DFT results

HSE06-D3(BJ) on r²SCAN+rVV10 geometries gives GaS multilayer (N = 4) with stacking sequence (AbbA)(BaaB)(AbbA)(BaaB) (bottom-up stacking notation, uppercase anions) (remark: not checked against measurements) an electrostatic potential jump from the vacuum below to the vacuum above of 0.0 mV and an out-of-plane polarization P_2D (positive upward) of 0.000 pC/m. rev-vdW-DF2 gives a bilayer of GaSe-type Ga2SSe (S-Ga-Ga-Se from the bottom) on SnS2 in AbC AccA stacking (site order bottom to top, uppercase = anion, coherently strained layers) (remark: not checked against measurements) an electrostatic potential jump from the vacuum below to the vacuum above of 333.3 mV, an interlayer shear mode frequency in the rigid-layer approximation of 16.5 cm^-1 and an ω_LBM (rigid layers) of 30.3 cm^-1. HSE06-D3(BJ) on r²SCAN+rVV10 geometries predicts that a bilayer of boron phosphide on MoSSe (Se-Mo-S from the bottom) midway between AbA Bc and AbA Ca stacking (site order bottom to top, uppercase = anion, coherently strained layers) (remark: not checked against measurements) has an electrostatic potential jump from the vacuum below to the vacuum above of -628.7 mV. HSE06-D3(BJ) on r²SCAN+rVV10 geometries predicts that an antiparallel bilayer of H-WTe2 on PtS2 midway between AbC AcA and AbC BaB stacking (site order bottom to top, uppercase = anion, coherently strained layers) (remark: not checked against measurements) has an electrostatic potential jump from the vacuum below to the vacuum above of 190.5 mV.